Calculated properties

O vacancy–Cl complex in the interface region of SiO₂ on Si₃N₄, within non-crystalline Si₃N₄, 0.2 Å from interface no. 1
functional: HSE06 hybrid DFT
remark: one site in one model; the defect moves or rebonds away from this site; this method missed its lab check
Fermi level above the amorphous Si₃N₄ VBM at which charge states +1 and -1 have equal formation energy: 2.00 eV